Simulation summary

Q: What does hybrid DFT (HSE06) give for Hg₆TeSSe₄ (Cm, no. 8)?
A: The E_form is -0.3 eV atom⁻¹.

Task: estimate the hybrid DFT (HSE06) result for Zr2InN (R-3m) (remark: doubtful: it includes the strain energy of another functional's geometry).
Answer: E_form -1.2 eV atom⁻¹

Q: What does hybrid DFT (HSE06) give for NiNbO₄ (C2/m, no. 12) (remark: doubtful: it includes the strain energy of another functional's geometry)?
A: The E_form is -1.9 eV atom⁻¹.

Task: estimate the MACE-MPA-0 (machine-learned potential) result for Sn₅Ge₃Te₄ (Cm, no. 8) (remark: doubtful: it includes the strain energy of another functional's geometry).
Answer: E_form 0.0 eV atom⁻¹

Task: estimate the rVV10 result for Zr₂TaSe₂S₃Te (Cm, no. 8).
Answer: E_form -1.2 eV atom⁻¹

Task: estimate the MS0 result for Hf6SnC (R-3) (remark: doubtful: it includes the strain energy of another functional's geometry).
Answer: E_form -0.4 eV atom⁻¹

Q: What does hybrid DFT (HSE06) give for PdAu₂Ag₅ (Pbam, no. 55)?
A: The E_form is -0.1 eV atom⁻¹.

Q: What does r2SCAN+rVV10 give for Sr₄Mn₃ReSi₄ (I4̄2m, no. 121)?
A: The E_form is -0.4 eV atom⁻¹.